DFT results

1. VNbO4 (space group C2/m): PBEsol formation energy -2.61 eV atom⁻¹
2. tetragonal Cu4CaAs2 (space group P4_2/mnm, no. 136): PET-OMat-S (machine-learned potential) formation energy -0.36 eV atom⁻¹
3. hexagonal Sn3Pd2PtY3 (space group P-62m, no. 189): PET-MAD-S 1.6 (machine-learned potential) formation energy -1.05 eV atom⁻¹
4. orthorhombic BaTeS3 (space group Pnma, no. 62): SG4 (remark: doubtful: it includes the strain energy of another functional's geometry) formation energy -0.87 eV atom⁻¹
5. rhombohedral In4Rh2Ir (space group R-3m, no. 166): HSE06 (remark: doubtful: it includes the strain energy of another functional's geometry) formation energy -0.47 eV atom⁻¹
6. triclinic NbTa3O6 (space group P-1, no. 2): r2SCAN formation energy -2.64 eV atom⁻¹
7. ScFeAl2 (space group P4/mmm): rMS-RPBEl (remark: doubtful: it includes the strain energy of another functional's geometry) formation energy -0.32 eV atom⁻¹
8. monoclinic Sn2CdI6 (space group C2/m, no. 12): r²SCAN+D3(BJ)-ATM formation energy -0.82 eV atom⁻¹